Simulation summary

r²SCAN on HSE06 geometries run on C (Fd-3m), Mg on C's site next to O on C's site, charge 0, spin 1, about Cs symmetry, nucleus: O with 2 C at 1.42 Å and 1 Mg at 1.73 Å, part of the defect, 2.08 Å from the atom with the most spin (remark: the ground state is unsure) finished: quadrupole coupling eQVzz/h of ¹⁷O = -12.4 MHz, net spin on the atom (in its Voronoi cell) = 0.097 electrons
r²SCAN run on amorphous Ga-Zn oxide (Ga:Zn = 5:1), O atom (bonded to 2 Ga and 1 Zn; 2.39 Å from the defect) at interstitial H (charge +1; as a hydroxyl; nearest metals Ga at 2.4 Å, Ga at 2.4 Å, Ga at 2.4 Å, Ga at 2.5 Å and Ga at 2.9 Å) (remark: not checked against measurements; a learned potential made the glass; without the cell's charged background, about 0.2 eV higher per unit of positive charge; with the core hole its sign may differ) finished: initial-state O 1s binding-energy shift (relative to its element's mean in the defect-free film) = 0.52 eV, initial-state O 1s binding-energy shift (relative to the same atom without the defect) = 0.35 eV
r²SCAN+rVV10 on rev-vdW-DF2 geometries run on rutile TiO2, clean (110) surface, ordered monolayer of the phosphonic acid C11H25O4P (R-PO(OH)2 → RPO3H* + H*, R = 11-hydroxyundecyl, H* on a surface anion) (remark: not checked against measurements; sensitive to the slab's thickness; a small difference, which magnifies errors; at one density or more, protons moved, so the layer isn't quite the equation's product) finished: reaction energy per added molecule (on going from 2.61 to 3.49 per nm², negative if favourable) = -3.3 eV
binary-encounter-Bethe (BEB) theory on G0W0 levels//ωB97X-D3(BJ) run on gaseous RuHF2, name: difluorohydridoruthenium (remark: not checked against measurements) finished: total electron-impact ionization cross section at 12 eV = 0.106 Å², total electron-impact ionization cross section at 15 eV = 0.668 Å², total electron-impact ionization cross section at 20 eV = 2.33 Å², total electron-impact ionization cross section at 30 eV = 4.79 Å², total electron-impact ionization cross section at 50 eV = 7.04 Å², total electron-impact ionization cross section at 70 eV = 7.86 Å²